RbRu2O4F3 (C2) was studied in r2SCAN+rVV10, where its enthalpy of formation equals -1.68 eV atom⁻¹.
Lu5Y2Ir2S2 (Imm2) was studied in PBE, where its enthalpy of formation equals -1.08 eV atom⁻¹.
Within r2SCAN, Heusler Ni₂HfSn is found to have an enthalpy of formation of -0.47 eV atom⁻¹.
Within r2SCAN+rVV10, trigonal Ba₃Tb₈C₄Cl₁₄ (P-3) is found to have an enthalpy of formation of -2.15 eV atom⁻¹.